{"formula": "trigonal Ti3NbAl2C2", "sg": "P3m1, No. 156", "case": "neutral Ti vacancy (VTi) (site 2 of 3), 32-atom cell", "xc": "r2SCAN", "density of states within about 0.4 eV of the Fermi energy [states/eV per atom]": 0.539}
{"formula": "monoclinic AgCrTiS4", "sg": "P2, No. 3", "xc": "r2SCAN", "maximum local spin moment [μ_B]": 2.833}
{"formula": "tetragonal NbNi2Zn3", "sg": "P4/mmm, No. 123", "case": "(101) facet, 10.9 Å film", "xc": "r2SCAN", "E_surf [J/m^2]": 2.1}
{"formula": "pyrite-type GeN2", "xc": "r2SCAN", "calculated bandgap [eV]": 2.9}
{"formula": "TiMn2O6", "sg": "P-31m", "case": "(10-10) surface, 16.5 Å film", "xc": "PBEsol", "remark": "not the ground state", "magnetization M [μB per atom]": 0.7}
{"formula": "triclinic Ti2Mo2C3", "sg": "P-1, No. 2", "xc": "r2SCAN+SOC", "density of states within about 0.4 eV of the Fermi energy [states/eV per atom]": 0.439}
{"formula": "tetragonal PdAg4Zn5", "sg": "P4/mmm, No. 123", "case": "(101) facet, 9.1 Å film", "xc": "r2SCAN", "density of states within about 0.2 eV of the Fermi energy [states/eV per atom]": 0.319}
{"formula": "monoclinic Sc3Te4", "sg": "C2/m, No. 12", "case": "(001) facet, 18.8 Å film", "xc": "r2SCAN+D3(BJ)-ATM", "density of states within about 0.2 eV of the Fermi energy [states/eV per atom]": 0.507}
{"formula": "monoclinic La3LuO6", "sg": "Pm, No. 6", "case": "neutral La vacancy (VLa) (site 1 of 3), 30-atom cell", "xc": "r2SCAN", "average outward displacement of the defect's nearest neighbors [angstrom]": 0.307, "maximum host-atom displacement [angstrom]": 1.561}
{"formula": "trigonal Zn4S2SeTe", "sg": "P3m1, No. 156", "case": "neutral Se-on-S antisite (SeS) (site 2 of 4), 48-atom cell, from the pure elements", "xc": "rev-vdW-DF2", "remark": "doubtful: it includes the strain energy of another functional's geometry", "defect formation enthalpy ΔHf [eV]": 0.5}
{"formula": "monoclinic B4P2AsSb", "sg": "Cm, No. 8", "xc": "r2SCAN", "calculated widest band gap in the vicinity of the Fermi level [eV]": 0.856, "calculated electronic gap between occupied and empty levels [eV]": 0.856}
{"formula": "orthorhombic Ca3InN3", "sg": "Cmcm, No. 63", "case": "neutral N self-interstitial (N_i), 28-atom cell, from the pure elements", "xc": "HSE06", "remark": "doubtful: it includes the strain energy of another functional's geometry", "defect formation enthalpy ΔHf [eV]": 1.3}